## hexagonal tantalum nitride (TaN) (P-6m2), Si substituting for Ta
RPBE on r2SCAN geometries results
remark: not checked against measurements
solution energy of Si relative to bulk Si and bulk Ta: 3.72 eV

## hydroxylated α-Al2O3 (0001) facet with bridge-bonded OH at a surface concentration of 15.3/nm², surface O atom (bonded to H and Al, and to B of the adsorbate; donating 2 H bonds to O; 0.3 Å above the adsorbate-free surface's top heavy atom) beside intact adsorbed BMe3, coverage 0.73 per nm²
r2SCAN ΔSCF on r2SCAN+rVV10 geometries results
remark: its lab check passed, but had no case like this
O 1s binding energy (referenced to the vacuum level of the adsorbate-free surface, calibrated to one measured line): 536.10 eV
O 1s CLS relative to the substrate component: 1.86 eV
initial-state O 1s chemical shift referenced to the substrate signal: 1.54 eV
relaxation contribution to the O 1s chemical shift with respect to the substrate peak: 0.32 eV